triclinic Cs$_{2}$Ni(NO$_{3}$)$_{4}$ (P$\bar{1}$, triclinic), (01$\bar{1}$) facet, terminated by O over O and 2 Cs, from the bulk band edges; hybrid DFT (HSE06); conduction band minimum below the vacuum level 1.98 eV